Computed values

bare Si(001)-2×1 surface, reaction Si4H10(g) → Si2H5* + Si2H5* (dissociative adsorption; the two halves go to the two atoms of one dimer) at whichever two nearby dimer atoms give the lowest path (bare Si and bare Si), 2.36 nm² surface cell | r2SCAN+rVV10 | Si-Si distance at the transition state (a bond that the reaction forms, shorter of two): 2.52 Å | Si-Si distance at the transition state (a bond that the reaction forms, longer of two): 2.60 Å | TS bond length of the Si–Si bond that is cleaved: 2.50 Å | lower bound on the TS imaginary frequency: 138 cm-1